Calculated properties

Crystal  System  Functional  Remark  net Bader charge on the Si atom [e]  Q_Bader(ligands, total) [e]  Outward relaxation of the Si atom [Å]  Shortest silicon–surface bond length [Å]  Number of surface atoms still bonded to the Si atom
amorphous SiO2 with 1.4 free OH per nm²  top Si atom (originally bonded to 4 O) carrying 1 acnac (the surface has 1 H on its O atoms; acnac = 4-iminopent-2-en-2-olate), 1.45 nm² cell  r2SCAN+rVV10  a state may be metastable; one patch of a glass that a learned potential made; the site is in a strained three-membered ring; the surface is metastable, as it has a lower form  3.33  -0.78  -0.05  1.68  2